{"compound": "WTaC2", "space_group": "P-3m1", "system": "at the lattice parameters of TiTaC2", "method": "r²SCAN", "mean density of states in a window of roughly ±0.4 eV centred on E_F [states/eV per atom]": 0.387}
{"compound": "HfZrTiN3", "space_group": "P-6m2", "method": "r²SCAN+SOC", "mean density of states in a window of roughly ±0.4 eV centred on E_F [states/eV per atom]": 0.276}
{"compound": "Sr4Cd4SiGe3", "space_group": "I4mm", "method": "r²SCAN+SOC", "mean density of states in a window of roughly ±0.4 eV centred on E_F [states/eV per atom]": 0.199}
{"compound": "Ge4SnSi2C", "space_group": "Pm", "method": "MS-B86bl", "mean density of states in a window of roughly ±0.4 eV centred on E_F [states/eV per atom]": 0.195}